How well do first-principles methods describe Tl2O (R-3m)?

Cohesive energy: expt.: 2.69 eV per atom (heats of formation) | calculated: RPA, on the r2SCAN+rVV10 structure 2.96 eV/atom; r2SCAN+rVV10 3.2 eV/atom; DFT-r2SCAN 3 eV/atom
Formation energy: expt.: -178.7 kJ/mol, or -0.6174 eV/atom (formation enthalpy, 298 K) | calculated: BEEF-vdW, with its ensemble's spread -0.618 eV/atom; r2SCAN0 -0.601 eV/atom; DFT-PBEsol -0.56 eV/atom; DFT (LDA) -0.665 eV/atom; r2SCAN+rVV10 -0.68 eV/atom; SevenNet-l3i5+D3(BJ) (machine-learned potential) -0.61 eV/atom; PBE0 -0.513 eV/atom; MACE-MPA-0 (a learned potential that was trained on PBE), at its own relaxed structure and not DFT's -0.565 eV/atom; PBE+D3 -0.581 eV/atom; r2SCAN+D3(BJ) -0.698 eV/atom; r2SCANh -0.637 eV/atom; DFT-r2SCAN -0.664 eV/atom; DFT-HSE06 -0.496 eV/atom; DFT-PBE -0.564 eV/atom
Density: expt.: 10.36 g/cm³ (rhombohedral); 10.45 g/cm³ | calculated: vdW-DF3-opt2 10.09 g/cm³; r2SCAN+rVV10 10.4 g/cm³; PBE+D3(BJ) 10.2 g/cm³; r2SCANh 9.79 g/cm³; optB86b-vdW 10.13 g/cm³; r2SCAN+D3(BJ) 10.27 g/cm³; DFT-PBEsol 10.46 g/cm³; DFT-r2SCAN 9.83 g/cm³; rev-vdW-DF2 9.94 g/cm³; HSE06+D3 10.86 g/cm³